Measurements on ThAl3 (P63/mmc) find a formation enthalpy of -0.289 eV/atom (298 K).
Task: estimate the PBEsol result for ThAl<sub>3</sub> in #194.
Answer: enthalpy of formation -0.4 eV atom⁻¹

Task: estimate the PBE+D3 result for oxygen substituting for nitrogen in Li3N-type Na<sub>3</sub>N (substitution level 1/8) (remark: doubtful: the cell isn't fully relaxed).
Answer: density of electronic states g(E) within roughly 0.4 eV on either side of the Fermi level 0.088 states/eV per atom

Q: What does PBEsol give for the (110) face of Mo<sub>2</sub>CoNi in #47 (film thickness 6.5 Å) (remark: doubtful: it includes the strain energy of another functional's geometry)?
A: The surface energy is 2.8 J/m².

Task: estimate the PET-OMat-S (machine-learned potential) result for a neutral magnesium vacancy defect in MgLaGa in #157 (27-atom supercell, elemental reference states).
Answer: ΔE<sub>f</sub> 1.3 eV

Q: What does PBE give for the (110) face of MgTiAgTl in #216 (film thickness 7.2 Å)?
A: The ⟨d<sub>NN</sub>⟩ is 2.853 Å, the film thickness t from the outermost nuclear positions is 5.747 Å and the minimum atomic pair distance r<sub>min</sub> is 2.767 Å.

Task: estimate the LDA result for the (110) face of InGaN<sub>2</sub> in #122 (film thickness 6.8 Å).
Answer: IP 5.7 eV

Task: estimate the r2SCAN+D3(BJ)-ATM result for a neutral tellurium vacancy defect (site 2 of 6) in BiSb<sub>3</sub>Te<sub>6</sub> in #1 (30-atom supercell, elemental reference states) (remark: doubtful: it includes the strain energy of another functional's geometry).
Answer: ΔE<sub>f</sub> 1.6 eV

Q: What does PBE give for Ni<sub>3</sub>AgCu<sub>2</sub>Sn<sub>2</sub> in #65?
A: The K<sub>0</sub> is 130 GPa.

Task: estimate the PBE+D3 result for the (11-20) face of Cd<sub>5</sub>SSe<sub>2</sub>Te<sub>2</sub> in #160 (film thickness 4.5 Å).
Answer: electron affinity 3.5 eV

Task: estimate the r2SCAN+SOC result for the (100) face of MnP-type IrSi (film thickness 8.4 Å).
Answer: density of electronic states g(E) within roughly 0.2 eV on either side of the Fermi level 0.633 states/eV per atom

Q: What does revPBE give for the (0001) face of Sc<sub>2</sub>O<sub>3</sub> in #167 (film thickness 9.4 Å) (remark: doubtful: it includes the strain energy of another functional's geometry)?
A: The surface energy is 1.3 J/m².

Task: estimate the r2SCAN result for a neutral nitrogen vacancy defect (next to 6 Ti) in ZrTi<sub>3</sub>N<sub>4</sub> in #221 (32-atom supercell, elemental reference states).
Answer: ΔE<sub>f</sub> 2.9 eV

Q: What does PBE give for a 2D sheet of MgZnBr<sub>4</sub> in #10 (2-layer)?
A: The calculated band gap is 3.5 eV.

Task: estimate the PBEsol result for V<sub>2</sub>WTa<sub>3</sub>C<sub>6</sub> in #174.
Answer: density of electronic states g(E) within roughly 0.4 eV on either side of the Fermi level 0.498 states/eV per atom

Q: What does LDA give for Pt<sub>3</sub>S<sub>2</sub>Se<sub>4</sub> in #156?
A: The density of electronic states g(E) within roughly 0.4 eV on either side of the Fermi level is 0.236 states/eV per atom.

Task: estimate the revPBE result for manganese substituting for iron in rhombohedral BiFeO<sub>3</sub> in #161 (substitution level 1/6).
Answer: total magnetization of the cell 1 Bohr magnetons and max. atomic spin moment m<sub>s</sub> 3.780 Bohr magnetons